Compound  Space group  Case  Functional  Remark  Enthalpy of formation [eV/atom]  observed
TaWAl10  P312  -  r²SCAN  -  -0.19  -
tetragonal Sb$_4$AlP$_2$As$_3$  I$\bar{4}$m2  -  GGA-PBEsol  -  0.25  -
rhombohedral YNb  R$\bar{3}$m  -  PET-OMat-S (machine-learned potential)  -  0.46  -
orthorhombic Al$_2$GaBNAs$_3$  Amm2  -  SevenNet-0 (machine-learned potential)  -  -0.29  -
trigonal Hf$_3$TiAl$_2$C$_2$  P$\bar{3}$m1  P-3m1 order with 17% unlike pairs  PET-MAD-S 1.6 (machine-learned potential)  -  -0.79  -
alpha-quartz germanium dioxide  -  -  GGA-PBE  -  -1.48  formation enthalpy -131.7 kcal/mol (quartz type)
monoclinic GaSb$_3$Se$_3$Te$_3$  Cm  -  PET-MAD-S 1.6 (machine-learned potential)  doubtful: it includes the strain energy of another functional's geometry  -0.18  -
HgPI  R3m  -  MACE-MPA-0 (machine-learned potential)  doubtful: it includes the strain energy of another functional's geometry  0.05  -
tetragonal Li$_2$TlSe$_2$  I4/mmm  -  vdW-DF-cx  -  -0.80  -
Au3CuIn4  P2/m  -  PET-MAD-S 1.6 (machine-learned potential)  doubtful: it relaxed to a cell whose proportions differ from the given one's by over 8%  -0.20  -
orthorhombic ScPb$_2$NbO$_6$  Pmm2  -  GGA-PBE  doubtful: it includes the strain energy of another functional's geometry  -2.27  -
tetragonal HfVO$_4$  I$\bar{4}$m2  -  GGA-PBEsol  -  -2.96  -